| Compound | Space group | System | Method | Remark | Electron affinity (EA) [eV] | lab value |
|---|---|---|---|---|---|---|
| PtPdS$_4$ | - | atomically thin sheet | PBE | - | 5.11 | - |
| GaAlNAs(11$\bar{2}$0) surface | P3m1, trigonal | 3.6 Å thick | PBEsol | - | 3.27 | - |
| KCl | - | (110)-oriented film, ca. 11 Å thick, outermost potassium exchanged for silver | r2SCAN | - | 4.45 | - |
| antifluorite Rb$_2$Se(110) surface | - | 11.5 Å thick | PBE0@PBE | - | 1.29 | - |
| PbTiCl3I3 | P3 | sheet, 1 layer | LDA | - | 5.22 | - |
| In$_4$NAs$_3$(11$\bar{2}$0) surface | R3m, rhombohedral | 8.1 Å thick | r2SCAN | - | 4.37 | - |
| rutile TiO$_2$(001) surface | - | 8.8 Å thick | r2SCAN | - | 3.67 | TiO2 (rutile, P42/mnm): electron affinity = 3.9 eV (approximate) |
| Si(001) surface | C2/m, monoclinic | slab thickness 7.9 Å, H-passivated | TPSS | - | 3.92 | - |
| InGa$_2$Sb$_3$(100) surface | I$\bar{4}$m2, tetragonal | 8.8 Å thick | PBEsol | - | 4.04 | - |
| ordered Mg$_{0.5}$Zn$_{0.5}$O(010) surface | Pmc2$_1$, orthorhombic | 5.7 Å thick | revPBE+D3(BJ) | - | 3.37 | - |
| ZrSnO$_4$(001) surface | I4$_1$/amd, tetragonal | 3.4 Å thick | LAK | - | 5.63 | - |
| Sn2GeSeTe2 | P21/m | (010) surface, 4.3 Å film | PBE | - | 3.82 | - |
| WMoS4 | - | sheet, under +1% of biaxial strain in its plane | HSE06@PBE | - | 3.76 | - |
| MnBi$_2$Se$_2$Te$_2$ | R$\bar{3}$m, rhombohedral | atomically thin sheet, layer count 2 | r2SCAN+rVV10 | - | 4.32 | - |
| 2H-ZnSe(10$\bar{1}$0) surface | - | 10.3 Å thick | PBEsol | - | 3.96 | ZnSe (F-43m): electron affinity = 4.09 eV (300 K) |
| Zn2SeTe | P3m1 | (11-20) surface, 4.2 Å film | PBE+D3(BJ) | - | 3.14 | - |
| ordered Ga$_{0.6}$Al$_{0.4}$As(100) surface | Imm2, orthorhombic | 8.1 Å thick | LDA | - | 4.09 | - |
| WSeTe | - | atomically thin sheet | HSE06 | doubtful | 3.86 | - |
| 1T-SnSSe | - | atomically thin sheet, layer count 1 | r2SCAN+D3(BJ) | doubtful | 5.07 | - |
| BiSbTe3 | R3m | sheet, 2 layers | PBE+D3(BJ) | doubtful | 4.33 | - |
| InS | - | sheet | MS2 | - | 3.61 | - |
| Ge$_5$Si(11$\bar{2}$0) surface | P3m1, trigonal | slab thickness 4.0 Å, H-passivated | HSE06@PBE | - | 2.83 | - |
| 2H-SnS$_2$ | P$\bar{3}$m1, trigonal | atomically thin sheet, layer count 2 | PBE0@PBE | - | 4.65 | SnS2 (P-3m1): electron affinity = 4.16 eV (single crystal, 300 K, slight surface contamination, possible band bending, XPS and IPES) |
| GaSe | - | atomically thin sheet | HSE03 | - | 3.72 | - |